gaseous Co(CO)(NO)(thf), name: carbonyl(nitrosyl)(tetrahydrofuran)cobalt by ωB97X-D3(BJ) → distance between the central Co atom and a coordinating C atom 1.792 Å, Co–N interatomic distance 1.716 Å, distance between the central Co atom and a coordinating O atom 2.025 Å, bond angle ∠(C–Co–N) 123 degrees, bond angle ∠(C–Co–O) 109 degrees, bond angle ∠(N–Co–O) 128 degrees
transition state of the gas-phase reaction CoCp(CO)2 + Si(OH)(OSiH3)3 → Co(OH)(CO)2 + Si(OSiH3)3(cyclo[CHCHCHCHCH]), singlet path; second reactant: a molecular model of a lone silanol; surface modeled: silica by ωB97X-D3(BJ) (remark: another of the model's groups binds in the highest saddle, which may lie too low) → breaking Co–C bond length 2.05 Å, Co-C Mayer bond order (breaking bond) 0.57, breaking Si–O bond length 1.80 Å, Si-O Mayer bond order (breaking bond) 0.86, r(Co–O) for the bond being formed 1.91 Å, Co–O Mayer bond order (forming bond) 0.48